Computed values

hydrogenated amorphous SiCN with 39 atomic percent hydrogen (simulated as Si36N22C28H54), one CO molecule, single-cell bottleneck, center-to-nearest-atom distance 1.87 Å in the pristine glass, closest approach 2.17 Å between C and H by transition-state theory on r2SCAN+rVV10 (remark: not checked against measurements; the glass is a bond-switching model; for the intact gas, which may also react with the glass; the gas only turns or shifts at the saddle; uncertain by an order of magnitude or more; a real film may be far more permeable) => log10 P at 25 °C for that cell (dilute-gas permeability P in mol/(m·s·Pa)) -22.2, log10 P at 200 °C for that cell (dilute-gas permeability P in mol/(m·s·Pa)) -19.5, log10 P at 400 °C for that cell (dilute-gas permeability P in mol/(m·s·Pa)) -18.1